{"formula": "amorphous In-Ga-Zn oxide (In:Ga:Zn = 2:1:2)", "case": "O atom (bonded to 1 In and 3 Zn; 3.14 Å from the defect) at an O vacancy (charge 0; the missing O was bonded to 2 In and 2 Zn; nearest metals Zn at 1.8 Å, In at 1.9 Å, Zn at 2.2 Å, In at 2.5 Å and In at 2.9 Å)", "xc": "LAK on r2SCAN geometries", "remark": "such values missed their lab check; a learned potential made the glass; it may ionize in a larger cell", "quadrupole coupling C_Q of ¹⁷O [MHz]": -1.73}
{"formula": "amorphous Si3N4 with 4.3 NH2 and 4.3 NH per nm²", "case": "reaction [C5H7O2]* + Mo(cht)(CO)3 → [C5H7O2]Mo(cht)(CO)2* + CO (Mo(cht)(CO)3 = tricarbonyl(cycloheptatriene)molybdenum) at a full inhibitor layer of acetylacetone (enol) (bound by Hacac + NH2* → C5H7O2* + NH3; 3.4 per nm²), 1.16 nm² cell", "xc": "HSE06-D3(BJ)//r2SCAN+rVV10", "remark": "not checked against measurements; an unconfirmed saddle; its edge-sharing tetrahedra may be unusually reactive; one patch of a glass that a learned potential made; the slab has a lower form", "transition-state energy (relative to the separated reactants) [eV]": 0.83, "activation barrier (from the adsorbed state) [eV]": 1.48}
{"formula": "the gas-phase reaction Al(MeCp)I2 → AlI2 + MeCp", "xc": "PBE0-D3(BJ)", "remark": "not checked against measurements", "reaction enthalpy at 298 K [kJ/mol]": 310.5, "reaction entropy at 298 K and 1 bar [J/(mol K)]": 191}
{"formula": "product complex (PC) for the ligand exchange NbF₅(g) + Al(CH₃)₂Cl(g) → NbClF₄(g) + Al(CH₃)₂F(g)", "case": "singlet spin state", "xc": "ωB97X-D3(BJ)", "entropy at 298 K and 1 bar relative to the separated reactants [J/(mol K)]": -180.8, "F-Al distance (additional bond between the two reactants) [Å]": 1.86, "F-Al Mayer bond order (additional bond between the two reactants)": 0.51, "total Hirshfeld charge on the first reactant's atoms [e]": -0.04}